the aqueous TaO(OH)2-OTaO(OH)2 + HF2⁻ reaction (Ta–O cleavage, Ta2O5 cluster model) (4 additional explicit H₂O, etchant at 1 mol L⁻¹, path starting with binding of the new group at the metal center) was studied in LC-ωPBE-D3(BJ)/SMD//B3LYP-D4 (remark: this method missed its lab check; no saddle was found, so a constrained structure stands in for it; includes the metal's uptake of water; the metal may hold too few waters; forms with a further bridge, which can be much lower, were left out), where its Gibbs energy of the second transition state relative to the separated reactants (Ta-F forms and H transfer, 25 °C) equals -107.2 kJ/mol.
the aqueous cleavage of the Ge-O bond of Ge(GeH3)(OH)2-OGeH3 (a cluster model of germanium's native oxide) by water (3 further explicit waters, in pure water, associative path) was studied in ωB97M-V/SMD//B3LYP-D4 (remark: this method missed its lab check; in ωB97M-V/SMD it lies below a neighboring minimum, so is no barrier from that side), where its Gibbs energy of the second transition state relative to the separated reactants (Ge-O breaks, 25 °C) equals 36.1 kJ/mol.
the aqueous cleavage of the Si-Ge bond of Si(SiH3)2(OH)-GeH3 (a cluster model of SiGe) by OH⁻ (3 further explicit waters, etchant at 1 mol/L, associative path) was studied in PBE0-D3(BJ)/SMD//B3LYP-D4 (remark: this method missed its lab check; no saddle was found, so a constrained structure stands in for it), where its Gibbs energy of the second transition state relative to the separated reactants (Si-Ge breaks, 25 °C) equals 8.9 kJ/mol.
Within ωB97M-V/SMD//B3LYP-D4, the aqueous reaction SiH(OH)2-NHSiH3 + H2F3⁻ (Si–N scission, SiN_x cluster model) (3 added explicit waters, c(etchant) = 1 mol/L, along the associative path) (remark: this method missed its lab check; in ωB97M-V/SMD it lies below a neighboring minimum, so is no barrier from that side) is found to have a Gibbs energy of the second transition state relative to the separated reactants (Si-N breaks, 25 °C) of -15.8 kJ/mol.
Within r2SCAN-D4/SMD//B3LYP-D4, the aqueous cleavage of the Si-O bond of Si(OH)2-O in the ring Si(OH)2O(SiH2O)4 (a cluster model of SiO2) by HF with H3PO4 (with 3 extra water molecules treated explicitly, 1 mol L⁻¹ preassembled etchant, via an associative pathway) (remark: this method missed its lab check; in ωB97M-V/SMD it lies below a neighboring minimum, so is no barrier from that side) is found to have a Gibbs energy of the second transition state relative to the separated reactants (H transfer, 25 °C) of 17.7 kJ/mol.
the rupture of the Si–N linkage of the SiF2-NH moiety in a ring-shaped silicon nitride model cluster, SiF2NH(SiH2NH), by HF in water (3 added explicit waters, c(etchant) = 1 mol/L, along the associative path) was studied in PBE0-D3(BJ)/SMD//B3LYP-D4 (remark: this method missed its lab check; in ωB97M-V/SMD it lies below a neighboring minimum, so is no barrier from that side), where its Gibbs energy of the second transition state relative to the separated reactants (2 H transfers, 25 °C) equals 10.8 kJ/mol and its Gibbs energy of the third transition state relative to the separated reactants (Si-N breaks, 25 °C) equals -68.6 kJ/mol.
the reaction in which HCl cleaves the Sn–N bond of SnF3-NHSn(OH)3, a model fragment of an oxidised tin nitride surface, in an aqueous medium (extra explicit H2O: 3, etchant: 1 mol/L, preassociated, pathway: metal binds incoming ligand first) was studied in PBE0-D3(BJ)/SMD//B3LYP-D4 (remark: this method missed its lab check; no saddle was found, so a constrained structure stands in for it; includes the metal's uptake of water; the metal may hold too few waters; forms with a further bridge, which can be much lower, were left out), where its Gibbs energy of the second transition state relative to the separated reactants (Sn-N breaks, 25 °C) equals -103.5 kJ/mol.
Si–O scission by H2F3⁻(aq) at the Si(OH)2-O linkage of the ring cluster Si(OH)2O(SiH2O) representing strained SiO2 (3 added explicit waters, c(etchant) = 1 mol/L, along the associative path) was studied in PBE0-D3(BJ)/SMD//B3LYP-D4 (remark: this method missed its lab check; in ωB97M-V/SMD it lies below a neighboring minimum, so is no barrier from that side), where its Gibbs energy of the second transition state relative to the separated reactants (Si-O breaks and H transfer, 25 °C) equals -27.8 kJ/mol.
Within LC-ωPBE-D3(BJ)/SMD//B3LYP-D4, the aqueous cleavage of the Si-O bond of Si(NH2)3-OSiH3 (a cluster model of silicon oxynitride) by water (helped by NH3) (3 further explicit waters, etchant at 1 mol/L, associative path) (remark: this method missed its lab check; in ωB97M-V/SMD it lies below a neighboring minimum, so is no barrier from that side) is found to have a Gibbs energy of the second transition state relative to the separated reactants (H transfer, 25 °C) of 39.1 kJ/mol.
aqueous-phase B–O bond breaking in the BF2-OSi(OH)3 borosilicate-glass cluster model by HF and HCl (with 3 extra water molecules treated explicitly, 1 mol L⁻¹ preassembled etchant, via an associative pathway) was studied in PBE0-D3(BJ)/SMD//B3LYP-D4 (remark: this method missed its lab check; in ωB97M-V/SMD it lies below a neighboring minimum, so is no barrier from that side), where its Gibbs energy of the second transition state relative to the separated reactants (H transfer, 25 °C) equals -29.7 kJ/mol.
the wet-etch step in which aqueous F⁻ breaks the V-O bond of the V2O5 cluster model VO(OH)2-OVO(OH)2 (3 additional explicit H₂O, etchant at 1 mol L⁻¹, path starting with binding of the new group at the metal center) was studied in ωB97M-V/C-PCM//B3LYP-D4 (remark: this method missed its lab check; the vibrations don't confirm a saddle; includes the metal's uptake of water; the metal may hold too few waters; forms with a further bridge, which can be much lower, were left out), where its Gibbs energy of the second transition state relative to the separated reactants (V-O breaks, 25 °C) equals 18.8 kJ/mol.
Within r2SCAN-D4/SMD//B3LYP-D4, the aqueous cleavage of the Si-N bond of Si(OH)3-NHSi(OH)3 (a cluster model of silicon nitride) by H3PO4 (3 further explicit waters, etchant at 1 mol/L, associative path) (remark: this method missed its lab check; in ωB97M-V/SMD it lies below a neighboring minimum, so is no barrier from that side) is found to have a Gibbs energy of the second transition state relative to the separated reactants (H transfer, 25 °C) of 0.5 kJ/mol.
Ge-Si bond oxidation by H2O2(aq) (SiGe under native oxide, cluster model Ge(OSiH3)2(SiH3)-SiH3) (3 more waters included explicitly, 1 mol dm⁻³ etchant, oxidation proceeds stepwise) was studied in ωB97M-V/C-PCM//B3LYP-D4 (remark: this method missed its lab check; no saddle was found, so a constrained structure stands in for it; in ωB97M-V/SMD it lies below a neighboring minimum, so is no barrier from that side), where its Gibbs energy of the second transition state relative to the separated reactants (Ge-Si breaks, 25 °C) equals 86.1 kJ/mol.
the aqueous cleavage of the Sn-O bond of Sn(CH3)2(OH)-OSn(OH)2CH3 (a cluster model of a tin-oxo resist) by F⁻ (3 additional explicit H₂O, etchant at 1 mol L⁻¹, path starting with binding of the new group at the metal center) was studied in r2SCAN-D4/SMD//B3LYP-D4 (remark: this method missed its lab check; no saddle was found, so a constrained structure stands in for it; includes the metal's uptake of water; the metal may hold too few waters; forms with a further bridge, which can be much lower, were left out), where its Gibbs energy of the second transition state relative to the separated reactants (Sn-O breaks, 25 °C) equals 11.5 kJ/mol.
the Si–Si bond of the Si cluster SiF3–SiH3 oxidized by aqueous H2O2 in the presence of F⁻ (stepwise oxidation by 1 molar preassociated etchant with 3 added explicit waters) was studied in DLPNO-CCSD(T)/CBS//B3LYP-D4 plus ωB97M-V/SMD solvation (remark: this method missed its lab check; in ωB97M-V/SMD it lies below a neighboring minimum, so is no barrier from that side), where its Gibbs energy of the second transition state relative to the separated reactants (Si-O forms and 2 H transfers, 25 °C) equals 32.9 kJ/mol.
Within r2SCAN-D4/SMD//B3LYP-D4, the wet-etch step in which aqueous NH2O⁻ breaks the SiH-Si bond at a Si(111)-like corner of the H-capped Si10 cage (3 added explicit waters, c(etchant) = 1 mol/L, along the associative path) (remark: this method missed its lab check; no saddle was found, so a constrained structure stands in for it) is found to have a Gibbs energy of the second transition state relative to the separated reactants (Si-Si breaks, 25 °C) of 57.1 kJ/mol.